Formula, Symmetry, System, Method, Remark, Result
"Bi-doped, O-deficient tetragonal HfO2 (P42/nmc) with Bi on 12.5% of cation sites and compensating vacancies on 3.12% of O sites", -, "zero external stress, random alloy modelled by one Hf28Bi4O62 SQS", DFT-LDA, "not checked against measurements; the tetragonal cell is distorted, and is tetragonal only on average", shortest edge of the pseudocubic cell 5.052 Å; middle edge of the pseudocubic cell 5.070 Å; longest edge of the pseudocubic cell 5.143 Å
amorphous indium gallium oxide (In:Ga = 2:1 in atomic ratio) with interstitial oxygen, -, "O_a–O_b peroxo species when q = 0, r(O_a–In) = 2.26, 2.35 Å, r(O_b–Ga) = 1.93 Å, r(O_b–In) = 2.21, 2.40 Å", DD-PBE0, "a learned potential made the glass; not checked against measurements, and a related check on crystals missed; a single hole may be bound too weakly; one site in one model; includes a lasting rearrangement of the glass", effective correlation energy U -0.27 eV
gas-phase reaction MoOF4 + C6H5OH → MoO(OC6H5)F3 + HF, -, "second reactant: a molecular model of a phenolic hydroxyl; surface modeled: an oxidised carbon mask, or a resist", ωB97M-V//ωB97X-D3(BJ), -, Eckart tunneling factor at the highest transition state (100 °C) 1.4; Eckart tunneling factor at the highest transition state (200 °C) 1.2; Eckart tunneling factor at the highest transition state (300 °C) 1.2; Eckart tunneling factor at the highest transition state (400 °C) 1.1
supported Sn_3 cluster on a single layer of WSe2, -, "lowest-energy structure found, unreacted with the surface", GGA-PBEsol, the same calculation in r2SCAN+rVV10 missed its lab check, binding energy per atom against isolated adatoms (positive if bound) 1.35 eV; energy to detach one atom as an isolated adatom 2.07 eV
amorphous Al2O3, -, "one H2O molecule, at one cell's lowest site, centred 2.35 Å from the nearest atom of the undisturbed glass, closest contact H to O 1.59 Å, at rest", r2SCAN+rVV10, "a learned potential made the glass; bonds of the glass change; for the intact gas, which may also react with the glass", harmonic wavenumber of the guest with the glass held still (7th highest mode) 460 cm-1; harmonic wavenumber of the guest with the glass held still (8th highest mode) 340 cm-1; harmonic wavenumber of the guest with the glass held still (9th highest mode) 290 cm-1
"Ge(100)(2×1)-Cl, one Cl atop each dimer atom", -, "etch step H(g) → H (on its neighbour Ge), with the surface's Ge-Ge parted (the first reaction of H• near the Ge-Ge back bond of (*Ge)2(*GeCl)GeCl), surface unit cell of 1.28 nm²", transition-state theory on HSE06-D3(BJ)//r2SCAN+rVV10, this method missed its lab check on barriers; a lower path may exist; another bond may react more easily; semilocal DFT tends to lower or remove radicals' barriers; the saddle may be that of another motion, "log10 of the rate of crossing the barrier in s⁻¹ (from the gas at 1 Torr, per free site, 25 °C) 5.1; log10 of the rate of crossing the barrier in s⁻¹ (from the gas at 1 Torr, per free site, 250 °C) 5.3; log10 of the rate of crossing the barrier in s⁻¹ (from the gas at 1 Torr, per free site, 600 °C) 5.4"
Al2Ca, Fd-3m, point defect Ca_Al, r2SCAN + dilute-defect thermodynamics, not checked against measurements, effective (Arrhenius) formation energy at 300 °C (stoichiometric crystal) 2.01 eV; effective (Arrhenius) formation energy at 300 °C (0.2 at.% excess Al) 3.35 eV; effective (Arrhenius) formation energy at 300 °C (0.2 at.% excess Ca) 0.00 eV
polar orthorhombic (Pca21) HfO2 with Ca on 6.25% of the cation sites and compensating vacancies on 3.12% of the O sites, -, "(001) film at +2% biaxial strain, one quasi-random Hf30Ca2O62 cell", r2SCAN+rVV10, -, mean Bader charge of Ca 1.59 e; mean Bader charge of Hf 2.73 e; mean Bader charge of O -1.37 e